Calculated properties

Formula	Symmetry	Case	Method	Result
ordered GeSe₀.₅Te₀.₅	Pmn2₁	+2.4% isotropic strain within the (010) plane	GLLB-SC	orientationally averaged effective hole mass (harmonic average) 0.383 m₀
Co₇Ag	Fmm2	+3% isotropic strain within the (001) plane	PBEsol+DMFT	largest long-lived d-shell local moment in the paramagnetic state 0.969 μ_B; highest instantaneous on-site magnetic moment of the d electrons 1.668 μ_B; effective mass enhancement 2.587